With MACE-MPA-0 (machine-learned potential), we obtain for Ti<sub>2</sub>ZnNi<sub>3</sub>Al<sub>2</sub> [P-4m2] (remark: without LO-TO splitting) a highest optical phonon frequency at Γ of 300 cm-1.
Calculations on Ga2TeS [P63mc] with rVV10 yield a hole effective mass m<sub>h</sub>* harmonically averaged over directions of 0.372 m0, a Hill-averaged shear modulus G<sub>H</sub> of 15.36 GPa, an isotropic Young's modulus in the Voigt–Reuss–Hill (VRH) scheme of 39.34 GPa, a single-crystal elastic constant C11 of 76.18 GPa and a single-crystal elastic constant C12 of 21.30 GPa.
Calculations on MoSnPb [Ima2] with WC (remark: doubtful: it includes the strain energy of another functional's geometry) yield an E<sub>form</sub> of 0.16 eV/atom.
Calculations on delafossite LaCuO<sub>2</sub> with revPBE0 yield a lowest zone-center optical phonon frequency (negative if imaginary) of 112.5 cm-1.
Calculations on CaPtPb<sub>2</sub>O<sub>6</sub> [Cmmm] (under uniaxial strain of +3% in the [100] direction) with HSE06 yield a volume per atom of 14.0 A^3/atom.
With LDA, we obtain for Sc4As3Te [Cmmm] (remark: doubtful: it includes the strain energy of another functional's geometry) an E<sub>form</sub> of -1.41 eV/atom.
Calculations on Cd2MnS3 [P63mc] (+2% biaxial strain in the (11-20) plane) with HSE06 (remark: not the ground state) yield a lowest zone-center optical phonon frequency (negative if imaginary) of 27.56 cm-1.
Calculations on CsRbZn<sub>2</sub>Bi<sub>2</sub> [P4mm] with r2SCAN yield a lowest zone-center optical phonon frequency (negative if imaginary) of 27.03 cm-1.
Calculations on NaBrF2 [P63/mmc] with PBEsol yield a volume per atom of 18.3 A^3/atom.
With MACE-MPA-0 (machine-learned potential), we obtain for La<sub>6</sub>MnZnN<sub>2</sub> [I4/mmm] (remark: without LO-TO splitting) a highest optical phonon frequency at Γ of 283 cm-1.
With PET-MAD-S 1.6 (machine-learned potential), we obtain for KLiCdO<sub>2</sub> [P3m1] a bulk modulus B<sub>0</sub> of 64 GPa.
Calculations on KAu2SbSe4 [I-42m] with r2SCAN (remark: doubtful: it relaxed to a cell whose proportions differ from the given one's by over 8%) yield a volume per atom of 28.5 A^3/atom.
Calculations on O5SSeTl2 [P1, triclinic] with r2SCAN yield an E<sub>form</sub> of -1.00 eV/atom.
Calculations on Pt<sub>3</sub>Al [P-6m2] with r2SCAN yield a volume per atom of 15.0 A^3/atom.
Calculations on In<sub>3</sub>Ga<sub>2</sub>As<sub>4</sub>Sb [R3m] (at 1.5 gigapascals) with HSE06 yield a computed bandgap of 0.00 eV.
Calculations on BaRh3Al2 [P6/mmm] with r2SCAN yield a theoretical density of 7.573 g/cm^3, a mean NN distance of 2.645 Å, a cell length a of 5.888 Å, a c lattice constant of 3.652 Å and an average Al-site bond length (6 nearest neighbors) of 2.495 Å.